Calculated properties

| formula | symmetry | system | functional | result |
|---|---|---|---|---|
| calcium manganese rhodium antimonide Ca2MnRh4Sb3 | P-4m2, #115 | - | r2SCAN | Fermi-level DOS including spin-orbit effects 0.50 per eV per atom |
| potassium sodium hafnium selenide K3NaHf2Se6 | C2/m, #12 | - | r2SCAN+rVV10 | enthalpy of formation -1.58 eV atom⁻¹ |
| Zr5Fe4Au intermetallic | P4/mmm, #123 | - | r2SCAN | orbital-resolved DOS at EF for Zr 4d (eV⁻¹ per Zr atom) 0.51; orbital-resolved DOS at EF for Fe 3d (eV⁻¹ per Fe atom) 0.85; orbital-resolved DOS at EF for Au 5d (eV⁻¹ per Au atom) 0.10 |
| La2NiRh3Sn4 intermetallic | P-4m2, #115 | Mössbauer hyperfine parameters of 119Sn | r2SCAN | average isomer shift relative to CaSnO3 or SnO2 1.67 mm/s |
| VFe intermetallic | Pm-3m, #221 | - | r2SCAN | shortest V–Fe bond length 2.54 angstrom |
| sodium copper oxide Na2CuO2 | Immm, #71 | - | r2SCAN+U | shortest Cu–O bond length 1.97 angstrom; shortest Na–O bond length 2.30 angstrom |
| PSeS3 | P21/c, #14 | - | HSE06 | calculated band-gap energy 2.54 eV |
| BaUPO2 | Cmcm, #63 | - | HSE06 | calculated band-gap energy 1.32 eV |
| lithium protactinium oxide Li5PaO5 | C2/m, #12 | - | HSE06 | calculated band-gap energy 4.99 eV |
| C10H8N12O2Zn2 | C2/c, #15 | - | r2SCAN+rVV10 | effective mass of electrons along the crystallographic b axis 4.8 m_0; conduction-band effective mass at 11° from the a axis 5.0 m_0; me* at 11° from the ab-plane normal 9.5 m_0 |
| Tb4CoCd intermetallic | F-43m, #216 | - | r2SCAN | electric field gradient Vzz at Co 5.75 ×10²¹ V/m²; asymmetry parameter of the electric field gradient at Co 0.00; size of the Co NMR quadrupolar coupling CQ 58.4 MHz; frequency of the uppermost Co NQR line 12.5 MHz; electric field gradient Vzz at Cd 0.69 ×10²¹ V/m²; asymmetry parameter of the electric field gradient at Cd 0.00 |
| K2CmF7 | C2/c, #15 | - | r2SCAN | K 3p PDOS per atom integrated over occupied states 6.0; band center ε_3p − E_VBM of occupied K states -9.30 eV; number of electrons in occupied 6d states per curium atom 1.2; mean energy of filled Cm 6d states referenced to the top of the valence band -2.80 eV; number of electrons in occupied 5f states per curium atom 6.5; mean energy of filled Cm 5f states referenced to the top of the valence band -1.90 eV |